Task: estimate the r²SCAN result for Sr₂Ca₂SiGe (Imma) (+1.5% biaxial strain in the (001) plane).
Answer: me* 0.36 m_0